DFT results

1. surface-fluorinated wurtzite ZnO(10-10), θ(F) = 11.9 nm⁻², ligand transfer F* + MoO2Cl2 → Cl* + MoO2FCl, which hands Cl to a top Zn atom (originally bonded to 4 F and 1 O), 1.34 nm² cell: rev-vdW-DF2//r2SCAN+rVV10 (remark: not checked against measurements; the surface is metastable, as it has a lower form) energy of the most stable bound configuration located relative to reactants at infinite separation -1.19 eV
2. amorphous-phase Al<sub>2</sub>O<sub>3</sub>, θ(F) = 7.2 nm⁻², ligand transfer F* + HCOOH → HCOO* + HF, which hands HCOO to a top Al atom (originally bonded to 2 O and 2 F), 1.11 nm² cell: RPBE//r2SCAN+rVV10 (remark: not checked against measurements; one patch of a glass that a learned potential made; the surface is metastable, as it has a lower form) energy of the most stable bound configuration located relative to reactants at infinite separation -0.77 eV